Ru(C2H5)Cp(CO)2 adsorbed on Ru(0001) precovered with 10.1 O per nm² (surface cell area 1.59 nm²) was studied in r2SCAN+rVV10//rev-vdW-DF2 (remark: a rough estimate, and no saddle; the path's top lies elsewhere), where its energy cost of forcing the molecule through the layer, with respect to the gas equals 0.13 eV. Within optB88-vdW//rev-vdW-DF2, Ni(dmap)2 adsorbed on Ni-terminated δ-Ni2Si(100) (axes b < a < c) precovered with 5.1 I per nm² (1.57 nm² cell, dmap: 1-dimethylamino-2-propoxide) (remark: a rough estimate, and no saddle) is found to have an energy cost of forcing the molecule through the layer, with respect to the gas of 0.60 eV. SiH4 on Cl/Mo(110) at an Cl precoverage of 8.9 atoms/nm² (surface cell area 1.12 nm²) was studied in optB88-vdW//rev-vdW-DF2 (remark: a rough estimate, and no saddle), where its energy cost of forcing the molecule through the layer, with respect to the gas equals 0.89 eV. Within r2SCAN+rVV10//rev-vdW-DF2, Al(CH3)3 adsorbed on Al-terminated θ-CuAl2(001) precovered with 8.2 Cl per nm² (1.46 nm² cell) (remark: a rough estimate, and no saddle; the path's top lies elsewhere) is found to have an energy cost of forcing the molecule through the layer, with respect to the gas of 0.15 eV.